First-principles data

We ran DFT (r2SCAN) on an O atom (bonded to 2 In and 2 Zn; 3.50 Å from the defect) at an O vacancy holding one H (charge -1; as H on metal; the missing O was bonded to 3 In; nearest metals In at 2.1 Å, In at 2.6 Å, In at 2.6 Å, Ga at 2.6 Å and Ga at 3.1 Å) in amorphous In-Ga-Zn oxide (In:Ga:Zn = 2:1:3) (remark: such values missed their lab check; a learned potential made the glass; the structure isn't a minimum in HSE06; it may ionize in a larger cell; metals trap two of the electrons, and in HSE06 such forms are almost never as stable as charge +1) and found that its ¹⁷O quadrupolar coupling constant C_Q is 1.67 MHz and its asymmetry parameter of the nuclear quadrupole interaction is 0.56.